{"formula": "the gas-phase dissociation BMe(NMe2) → B(NMe2) + CH3", "xc": "ωB97M-V//ωB97X-D3(BJ)", "remark": "not checked against measurements", "D_0 [eV]": 2.82}
{"formula": "Cl atom loss from gaseous SbCl3(OH2) to form SbCl2(OH2)", "xc": "CCSD(T)//ωB97X-D3(BJ)", "remark": "not checked against measurements", "D_0 [eV]": 3.41}
{"formula": "I atom loss from gaseous RuI2(CO)2 to form RuI(CO)2", "xc": "ωB97M-V//ωB97X-D3(BJ)", "remark": "not checked against measurements", "D_0 [eV]": 1.91}
{"formula": "the gas-phase dissociation GeH2Ph → GeH2 + Ph", "xc": "ωB97M-V//ωB97X-D3(BJ)", "remark": "not checked against measurements", "D_0 [eV]": 2.58}
{"formula": "the gas-phase dissociation SbOF2 → SbOF + F", "xc": "r2SCAN-D4//ωB97X-D3(BJ)", "remark": "not checked against measurements", "D_0 [eV]": 3.13}
{"formula": "gas-phase dissociation SeH(OtBu) → Se(OtBu) + H", "xc": "r2SCAN-D4//ωB97X-D3(BJ)", "remark": "not checked against measurements", "D_0 [eV]": 2.85}
{"formula": "gas-phase dissociation CH2CHO → CH2=C=O + H", "case": "parent molecule: vinoxy radical", "xc": "B2GP-PLYP-D3(BJ)//ωB97X-D3(BJ)", "remark": "not checked against measurements", "D_0 [eV]": 1.41}
{"formula": "the gas-phase dissociation MgClBr → MgCl + Br", "xc": "CCSD(T)//ωB97X-D3(BJ)", "remark": "not checked against measurements", "D_0 [eV]": 4.11}
{"formula": "gas-phase dissociation IrCp(CO)(PMe3) → IrCp(CO) + PMe3", "xc": "r2SCAN-D4//ωB97X-D3(BJ)", "remark": "not checked against measurements; a ground state's spin is unsure", "D_0 [eV]": 3.11}
{"formula": "gas-phase dissociation Ru(dmbd) → Ru + dmbd", "case": "dmbd: 2,3-dimethylbutadiene", "xc": "CCSD(T)//ωB97X-D3(BJ)", "remark": "not checked against measurements; some of this molecule's thresholds have a large triples correction; an atom's spin-orbit lowering may be too small", "D_0 [eV]": 2.57}
{"formula": "gas-phase dissociation MoCp(OH) → Mo(OH) + Cp", "xc": "r2SCAN-D4//ωB97X-D3(BJ)", "remark": "not checked against measurements", "D_0 [eV]": 3.78}
{"formula": "gas-phase dissociation Ni(OH)(Me-amd) → Ni(Me-amd) + OH", "case": "Me-amd: N,N'-dimethylacetamidinato", "xc": "B2GP-PLYP-D3(BJ)//ωB97X-D3(BJ)", "remark": "not checked against measurements", "D_0 [eV]": 3.43}
{"formula": "Pd + CO dissociation channel of the isolated Pd(CO) molecule", "xc": "r2SCAN-D4//ωB97X-D3(BJ)", "remark": "not checked against measurements", "D_0 [eV]": 2.42}
{"formula": "the gas-phase dissociation TaMe4 → TaMe3 + CH3", "xc": "r2SCAN-D4//ωB97X-D3(BJ)", "remark": "not checked against measurements; a structure keeps a stray imaginary mode; a ground state's spin is unsure", "D_0 [eV]": 2.90}
{"formula": "the gas-phase dissociation BH2Me → BHMe + H", "xc": "r2SCAN-D4//ωB97X-D3(BJ)", "remark": "not checked against measurements", "D_0 [eV]": 4.22}
{"formula": "F atom loss from gaseous InF2 to form InF", "xc": "ωB97M-V//ωB97X-D3(BJ)", "remark": "not checked against measurements", "D_0 [eV]": 2.55}
{"formula": "F atom loss from gaseous AlH2F to form AlH2", "xc": "ωB97M-V//ωB97X-D3(BJ)", "remark": "not checked against measurements", "D_0 [eV]": 6.83}
{"formula": "H atom loss from gaseous SiH2(OH2) to form SiH(OH2)", "xc": "r2SCAN-D4//ωB97X-D3(BJ)", "remark": "not checked against measurements", "D_0 [eV]": 3.15}
{"formula": "gas-phase dissociation AlMeCl2 → AlMeCl + Cl", "xc": "CCSD(T)//ωB97X-D3(BJ)", "remark": "not checked against measurements", "D_0 [eV]": 5.12}
{"formula": "gas-phase dissociation SnCl2(NEtMe) → SnCl2 + NEtMe", "xc": "PBE0-D3(BJ)//ωB97X-D3(BJ)", "remark": "not checked against measurements", "D_0 [eV]": 1.05}
{"formula": "vapor-phase GaH(NH3) splitting into neutral GaH and NH3 fragments", "xc": "CCSD(T)//ωB97X-D3(BJ)", "remark": "not checked against measurements", "D_0 [eV]": 0.36}
{"formula": "the gas-phase dissociation SbBr2(NH2) → SbBr2 + NH2", "xc": "r2SCAN-D4//ωB97X-D3(BJ)", "remark": "not checked against measurements", "D_0 [eV]": 2.62}
{"formula": "gas-phase dissociation BMe2(NSi2H6) → BMe(NSi2H6) + CH3", "xc": "PBE0-D3(BJ)//ωB97X-D3(BJ)", "remark": "not checked against measurements", "D_0 [eV]": 4.21}
{"formula": "vapor-phase S(OH)2 splitting into neutral S(OH) and OH fragments", "xc": "r2SCAN-D4//ωB97X-D3(BJ)", "remark": "not checked against measurements", "D_0 [eV]": 3.03}
{"formula": "F atom loss from gaseous SnF(NH2)2 to form Sn(NH2)2", "xc": "CCSD(T)//ωB97X-D3(BJ)", "remark": "not checked against measurements", "D_0 [eV]": 3.12}
{"formula": "gas-phase dissociation NbO(OMe)2 → Nb(OMe)2 + O", "xc": "ωB97M-V//ωB97X-D3(BJ)", "remark": "not checked against measurements", "D_0 [eV]": 7.13}
{"formula": "the gas-phase dissociation Ti(OMe)3 → Ti(OMe)2 + OCH3", "xc": "r2SCAN-D4//ωB97X-D3(BJ)", "remark": "not checked against measurements", "D_0 [eV]": 4.56}
{"formula": "the gas-phase dissociation MgMe2 → MgMe + CH3", "xc": "r2SCAN-D4//ωB97X-D3(BJ)", "remark": "not checked against measurements", "D_0 [eV]": 2.44}
{"formula": "H atom loss from gaseous AlH3 to form AlH2", "xc": "PBE0-D3(BJ)//ωB97X-D3(BJ)", "remark": "not checked against measurements", "D_0 [eV]": 3.37}
{"formula": "F atom loss from gaseous SrF2 to form SrF", "xc": "PBE0-D3(BJ)//ωB97X-D3(BJ)", "remark": "not checked against measurements", "D_0 [eV]": 5.72}
{"formula": "gas-phase dissociation MoCp(NH2) → Mo(NH2) + Cp", "xc": "r2SCAN-D4//ωB97X-D3(BJ)", "remark": "not checked against measurements; a structure keeps a stray imaginary mode", "D_0 [eV]": 3.58}
{"formula": "gas-phase dissociation Zr(MeCp)2Me(OMe) → Zr(MeCp)2Me + OCH3", "xc": "ωB97M-V//ωB97X-D3(BJ)", "remark": "not checked against measurements", "D_0 [eV]": 4.33}